We ran a learned potential, quasi-harmonic to first order, on a structure that the potential relaxed and DFT didn't on GdSc15O24 in No. 148 and found that its MLIP-predicted CLTE at T = 300 K, averaged over the three axes is 6.2 ppm/°C, its MLIP-predicted mean CLTE, 300 K to 1000 K is 7.7 ppm/°C, its average Grüneisen parameter at 300 K from a machine-learning potential is 1.29, its α_V K_T (300 K, ML potential) is 3.33 MPa/K, its a-axis CTE at 300 K (MLIP) is 6.5 ppm/°C and its linear thermal expansion coefficient along the b axis at 300 K from a machine-learned potential is 6.5 ppm/°C.
When IrPdSn2 in No. 164 is calculated with r²SCAN+rVV10, the cell volume per atom is 19.6 Å³/atom.
When MoSeBr in No. 216 is calculated with r²SCAN+rVV10, the cell volume per atom is 21.9 Å³/atom.
We ran r²SCAN+D4 on SbSeBr in P21/m and found that its ΔE_f is -0.46 eV atom⁻¹.